First-principles data

- hydrogen interstitial defect in amorphous In-Ga-Zn oxide of metal composition In:Ga:Zn = 3:1:1, q = -1, H–In = 1.81 Å, H–Ga = 1.85 Å, nearest O at 2.28 Å from H: r2SCAN meta-GGA (remark: a learned potential made the glass; this method's wavenumbers just missed their lab check) highest harmonic wavenumber of H 1571 cm-1, Bader charge of H -0.43 e